Calculated properties

An O atom (bonded to 2 Ga and 1 Zn; 2.78 Å from the defect) at an O vacancy (charge +2; the missing O was bonded to 2 Ga and 1 Zn; nearest metals Zn at 1.6 Å, Ga at 2.2 Å, Ga at 2.6 Å, Zn at 3.2 Å and Ga at 3.3 Å) in a-Ga-Zn-O (cation ratio Ga:Zn = 1:1) was studied in HSE06 on r2SCAN geometries (remark: such values missed their lab check; a learned potential made the glass; includes a lasting rearrangement of the glass), where its ¹⁷O quadrupole coupling C_Q (eQV_zz/h) equals 4.70 MHz.
An O atom (bonded to 1 In, 1 Ga and 1 Zn; 3.39 Å from the defect) at an O vacancy with one H 3.0 Å away (charge -1; as H on metal; the missing O was bonded to 2 Ga and 1 Zn; the metals nearest to the vacant site are Zn at 1.8 Å, In at 2.0 Å, In at 2.5 Å, Ga at 3.3 Å and Ga at 3.5 Å) in amorphous 2:3:1 indium-gallium-zinc oxide was studied in r2SCAN (remark: such values missed their lab check; a learned potential made the glass; metals trap two of the electrons, and in HSE06 such forms are almost never as stable as charge +1; includes a lasting rearrangement of the glass), where its ¹⁷O quadrupole coupling C_Q (eQV_zz/h) equals 5.01 MHz and its asymmetry ηQ of the quadrupole coupling tensor equals 0.29.
Within LAK on r2SCAN geometries, an O atom (bonded to 3 In at 2.03 to 2.17 Å) in amorphous In-Zn oxide (In:Zn = 5:1) (defect-free, quenched sample 5) (remark: such values missed their lab check; a learned potential made the glass) is found to have a ¹⁷O quadrupole coupling C_Q (eQV_zz/h) of 5.01 MHz.
Within HSE06 on r2SCAN geometries, an O atom (bonded to 2 Ga and 1 Zn; 3.19 Å from the defect) at an O vacancy holding one H (charge +1; as H on metal; the missing O was bonded to 2 Ga and 1 Zn; nearest metals Ga at 1.7 Å, Zn at 2.1 Å, Ga at 2.4 Å, Zn at 3.5 Å and Zn at 3.6 Å) in amorphous 1:1:2 indium-gallium-zinc oxide (remark: such values missed their lab check; a learned potential made the glass) is found to have a ¹⁷O quadrupole coupling C_Q (eQV_zz/h) of 5.66 MHz.
Within HSE06 on r2SCAN geometries, an O atom (bonded to 3 Ga; 2.62 Å from the defect) at interstitial H (charge -1; as H on metal; nearest metals Ga at 1.5 Å, Ga at 2.5 Å, Ga at 2.8 Å, Ga at 2.9 Å and Ga at 2.9 Å) in a-Ga-Zn-O (cation ratio Ga:Zn = 5:1) (remark: such values missed their lab check; a learned potential made the glass; usually not the lowest form at this charge; includes a lasting rearrangement of the glass) is found to have a ¹⁷O quadrupole coupling C_Q (eQV_zz/h) of 4.28 MHz.
Within r2SCAN, an O atom (bonded to 2 In and 1 Zn; 3.71 Å from the defect) at an O vacancy holding one H (charge -1; as H on metal; the missing O was bonded to 1 In and 3 Zn; nearest metals Zn at 1.9 Å, Zn at 2.1 Å, In at 2.3 Å, Zn at 2.4 Å and Zn at 2.8 Å) in a-In-Zn-O (cation ratio In:Zn = 1:2) (remark: such values missed their lab check; a learned potential made the glass; it may ionize in a larger cell; metals trap two of the electrons, and in HSE06 such forms are almost never as stable as charge +1) is found to have a ¹⁷O quadrupole coupling C_Q (eQV_zz/h) of 3.55 MHz and an asymmetry ηQ of the quadrupole coupling tensor of 0.47.
Within r2SCAN with semicore states, an O atom (bonded to 3 In and 1 Ga at 1.82 to 2.52 Å) in amorphous 3:2:1 indium-gallium-zinc oxide (quenched structure 4, no defects) (remark: such values missed their lab check; a learned potential made the glass) is found to have a ¹⁷O quadrupole coupling C_Q (eQV_zz/h) of 3.57 MHz.
An O atom (bonded to 2 In and 2 Zn; 3.68 Å from the defect) at interstitial H (charge +1; as a hydroxyl; nearest metals Zn at 2.3 Å, In at 2.6 Å, In at 2.6 Å, In at 2.6 Å and In at 3.0 Å) in amorphous 3:1:1 indium-gallium-zinc oxide was studied in LAK on r2SCAN geometries (remark: such values missed their lab check; a learned potential made the glass; the structure isn't a minimum in HSE06; includes a lasting rearrangement of the glass), where its ¹⁷O quadrupole coupling C_Q (eQV_zz/h) equals 2.11 MHz.